At the DFT-PBEsol level, BaCa3Zn4Sn4 in C2/m (remark: doubtful: the cell and its end members may not have kept one structure) shows an E_mix (ref. BaZnSn and CaZnSn, both P63/mmc) of 6.051 meV atom⁻¹.

At the PET-OMat-S (machine-learned potential) level, BaCaZn2Sn2 in Imm2 (remark: doubtful: the cell and its end members may not have kept one structure) shows an E_mix (ref. BaZnSn and CaZnSn, both P63/mmc) of 32.53 meV atom⁻¹.